## AlN, V_Al-Si_Al, charge +1, spin 3/2, about C1 symmetry, nucleus: Al with 4 N at 1.87 to 1.89 Å, 1.88 Å from the atom with the most spin
PBEsol on HSE06 geometries results
remark: the ground state is unsure
quadrupole coupling eQVzz/h of ²⁷Al: -3.18 MHz
net spin on the atom (in its Voronoi cell): 0.002 electrons

## θ-Al2O3 [C2/m], N_O-F_O, charge -1, spin 1/2, on the O site with 3 Al at a mean 1.83 Å and the O site with 4 Al at a mean 1.93 Å, about C1 symmetry, nucleus: Al with 6 O at 1.78 to 2.04 Å, 3.23 Å from the atom with the most spin
DD-PBE0 on HSE06 geometries results
remark: this charge is never the stable one
quadrupole coupling eQVzz/h of ²⁷Al: -8.89 MHz
net spin on the atom (in its Voronoi cell): 0.014 electrons